Task: estimate the HSE06 on r2SCAN geometries result for an O atom (bonded to 2 Ga and 1 Zn; 3.89 Å from the defect) at interstitial H (charge +1; as a hydroxyl; nearest metals In at 2.8 Å, Zn at 2.9 Å, In at 3.0 Å, Zn at 3.0 Å and In at 3.1 Å) in reduced-density amorphous InGaZnO<sub>4</sub> (ρ = 5.24 g cm⁻³) (remark: such values missed their lab check; a learned potential made the glass; includes a lasting rearrangement of the glass).
Answer: electric quadrupole coupling constant C_Q of the O-17 nucleus -6.33 MHz